Simulation summary

crystal; space group; method; result
NaSrAmWO6; Cm; HSE06; theoretical electronic band gap 3.05 eV
intermetallic Ca6ZnIn; I4/mmm; r2SCAN; "number of 3d electrons per zinc atom in filled states 10; DOS-weighted average of E − E_F over occupied Zn 3d states -7.16 eV; number of 5s electrons per indium atom in filled states 1.7; DOS-weighted average of E − E_F over occupied In 5s states -5.29 eV; number of 5p electrons per indium atom in filled states 3.8; DOS-weighted average of E − E_F over occupied In 5p states -1.24 eV"